First-principles data

With r2SCAN+rVV10, we obtain for the (201) facet of OsAlSb in No. 64 a work function of 4.36 eV.

With r2SCANh, we obtain for GdCuHg₂Cd₁₂S₁₆ in No. 121 a volume of 25.2 Å³/atom.